Calculated properties

With ωB97X-D3(BJ), we obtain for gaseous RhH2Cl (name: chlorodihydridorhodium) (remark: a species has a lower, rearranged form) a zero-point energy of 0.434 eV.
With ωB97X-D3(BJ), we obtain for gaseous ZrCl2I (name: dichloroiodozirconium) a zero-point energy of 0.079 eV.
Calculations on gaseous Zn(SH)⁻ (singlet, anion of: (sulfanyl)zinc) with ωB97X-D3(BJ) yield a zero-point energy of 0.206 eV.
Calculations on gaseous BCl(NH2)2⁺ (doublet, cation of: diaminochloroborane) with ωB97X-D3(BJ) yield a zero-point energy of 1.585 eV, a lowest harmonic wavenumber of 284 cm-1 and a highest harmonic wavenumber of 3620 cm-1.